First-principles data

With WC, we obtain for a sheet of TaMoTeSe3 (remark: doubtful: it includes the strain energy of another functional's geometry) a ΔE$_{mix}$ vs. isostructural 2D TaMoTe$_4$ and 2D TaMoSe$_4$ of -3.956 meV per atom.

With PBEsol+SOC, we obtain for an isolated sheet of TaMoTe$_3$Se (remark: doubtful: it includes the strain energy of another functional's geometry) a ΔE$_{mix}$ vs. isostructural 2D TaMoTe$_4$ and 2D TaMoSe$_4$ of 16.91 meV per atom.

With PBEsol+SOC, we obtain for a sheet of TaMoTe2Se2 (remark: doubtful: it includes the strain energy of another functional's geometry) a ΔE$_{mix}$ vs. isostructural 2D TaMoTe$_4$ and 2D TaMoSe$_4$ of -0.079 meV per atom.